Computed values

K₂PbZrTe₄ (P2/m) by r2SCAN meta-GGA => unit-cell parameter a 7.934 angstrom, b-axis lattice constant 4.424 angstrom, unit-cell parameter c 8.451 angstrom
inverse Heusler Mn₂CoGa (F4̄3m) by PBEsol+DMFT => highest long-lived on-site d-electron moment in the paramagnetic (PM) phase 2.585 μ_B, largest instantaneous d-shell moment m_inst 2.983 μ_B
MgZnSeTe (R3m), P_Se center, 1 in 16 by HSE06 hybrid DFT (remark: doubtful: it includes the strain energy of another functional's geometry) => substitutional energy 3.0 eV
GaGe₂Sb (I4̄2d), Ga_Sb× center, 32-atom cell, from the pure elements by HSE06 hybrid DFT (remark: doubtful: it includes the strain energy of another functional's geometry) => E_f 0.6 eV
RhNiCu₂ (C2/m), (010) slab, 5.1 Å film by BLYP => magnetic moment 0.3 μB per atom
Sc4TiIn5 (P4/mmm), (101) surface, 9.3 Å film by SOGGA => magnetic moment 0.1 μB per atom
Cs₃KSc₂In₂O₈ (C2/m) by DFT (PBEsol) => hole effective mass (harmonic mean over directions) 0.894 m₀, ΔH_mix relative to K₂ScInO₄ (P2/m) and Cs₂ScInO₄ (P2/m) 15.23 meV/atom
Sc2GeSe4 (I41/amd), Al substituting for Ge, 1 in 4 by HSE06 hybrid DFT => calculated largest spacing between adjacent energy levels near the Fermi level 0.812 eV, calculated E_LUMO − E_HOMO 0.000 eV
alpha-Li₂O by HSE06 hybrid DFT => calculated largest spacing between adjacent energy levels near the Fermi level 6.661 eV, calculated E_LUMO − E_HOMO 6.661 eV; vs experiment: band gap 8.0 eV (single crystal)
ordered Rb₂Al₀.₅In₂.₅ (I4mm) by r2SCAN meta-GGA => heat of formation -0.2 eV per atom
WMoVSe₆ (Cm), freestanding sheet, 1 layer by r2SCAN+D3(BJ) => maximum local spin moment 0.959 μ_B
Cu₂Ti₃O₈ (C2/m), V_Ti× center (site 1 of 2), 26-atom cell by r2SCAN+D3(BJ) (remark: not the ground state) => total spin moment ms of the cell 0.057 μ_B, maximum local spin moment 0.030 μ_B